Task: estimate the rev-vdW-DF2 result for HCOO(ads) on CH2CHCH2-precovered Rh(211) with a CH2CHCH2 areal density of 2.8 × 10^14 cm⁻² (1.07 nm² surface supercell).
Answer: smallest bond length between O of the adsorbate and Rh of the surface 2.10 Å, d_O–C of the adsorbed species 1.26 Å and d_C–H of the adsorbed species 1.11 Å